Computed values

- cubic Hf<sub>4</sub>C<sub>3</sub>N (#221): LDA near-Fermi-level density of states (DOS, window half-width ≈ 0.4 eV) 0.196 states/eV per atom
- orthorhombic MoGeSi (#31), W substituting for Mo (W<sub>Mo</sub>) (next to 5 Ge and 4 Si), x_W = 25%: PW91 near-Fermi-level density of states (DOS, window half-width ≈ 0.4 eV) 0.121 states/eV per atom
- monoclinic Hf<sub>6</sub>ZrN<sub>7</sub> (#12), Cl substituting for N (Cl<sub>N</sub>) (site 1 of 4), x_Cl = 14.3%: r2SCAN near-Fermi-level density of states (DOS, window half-width ≈ 0.4 eV) 0.266 states/eV per atom
- monoclinic Ta<sub>2</sub>WNb<sub>2</sub>MoC<sub>3</sub>N<sub>3</sub> (#8): rev-vdW-DF2 near-Fermi-level density of states (DOS, window half-width ≈ 0.4 eV) 0.299 states/eV per atom, formation energy referenced to the P31m phases of Ta<sub>2</sub>WNb<sub>3</sub>C<sub>3</sub>N<sub>3</sub> and Ta<sub>2</sub>WMo<sub>3</sub>C<sub>3</sub>N<sub>3</sub> -16.87 meV atom⁻¹